Compound  Space group  Case  Theory  Remark  Result
L21 GeNi2Zn  -  after r2SCAN structural relaxation  PBEsol  -  ρ₀λ figure of merit in the constant-mean-free-path approximation 7.18 ×10⁻¹⁶ Ω m²
La3Sb5Zr  P63/mcm  after r2SCAN structural relaxation  LAK  without dispersion, so weakly bound layers or chains may lie too far apart  ρλ along the a axis at constant λ 57.7 ×10⁻¹⁶ Ω m²; ρ₀λ product along c (constant mean free path approximation) 19.0 ×10⁻¹⁶ Ω m²; resistivity scaling figure of merit ρλ (constant-λ approximation, from orientation-averaged σ) 34.4 ×10⁻¹⁶ Ω m²
B2GeMg2Rh5  P4/mbm  after r2SCAN structural relaxation  r2SCAN  -  ρλ along the a axis at constant λ 35.7 ×10⁻¹⁶ Ω m²; ρ₀λ product along c (constant mean free path approximation) 22.0 ×10⁻¹⁶ Ω m²; resistivity scaling figure of merit ρλ (constant-λ approximation, from orientation-averaged σ) 29.6 ×10⁻¹⁶ Ω m²
ScPdSi  Pnma  r2SCAN structure, axes b < a < c  r2SCAN+SOC  -  ρλ along the a axis at constant λ 31.8 ×10⁻¹⁶ Ω m²; (ρ₀λ)_b, constant mean free path 9.88 ×10⁻¹⁶ Ω m²; ρ₀λ product along c (constant mean free path approximation) 32.3 ×10⁻¹⁶ Ω m²; resistivity scaling figure of merit ρλ (constant-λ approximation, from orientation-averaged σ) 18.3 ×10⁻¹⁶ Ω m²
D022 niobium trialuminide  -  D0_22 structure  r2SCAN+SOC  not checked against measurements  ρλ along the a axis at constant λ 90.0 ×10⁻¹⁶ Ω m²; ρ₀λ product along c (constant mean free path approximation) 69.8 ×10⁻¹⁶ Ω m²; directionally averaged resistivity–mean free path product, constant-λ approximation 82.1 ×10⁻¹⁶ Ω m²
L12 Rh3Sc  -  after r2SCAN structural relaxation  r2SCAN+SOC  -  ρ₀λ figure of merit in the constant-mean-free-path approximation 7.60 ×10⁻¹⁶ Ω m²
In2LiPd  Fm-3m  -  HSE06  not checked against measurements  ρ₀λ figure of merit in the constant-mean-free-path approximation 12.3 ×10⁻¹⁶ Ω m²
Be12W  I4/mmm  after r2SCAN structural relaxation  HSE06  -  ρλ along the a axis at constant λ 30.0 ×10⁻¹⁶ Ω m²; ρ₀λ product along c (constant mean free path approximation) 18.1 ×10⁻¹⁶ Ω m²; resistivity scaling figure of merit ρλ (constant-λ approximation, from orientation-averaged σ) 24.6 ×10⁻¹⁶ Ω m²